DFT results

With r2SCAN meta-GGA, we obtain for substitutional Ca on the La site in hexagonal La₂O₃ in P3̄m1, trigonal a net atomic charge of Ca from Bader analysis, defect charge state +1 of 1.57 e and a net atomic charge of Ca from Bader analysis, defect charge state -1 of 1.57 e.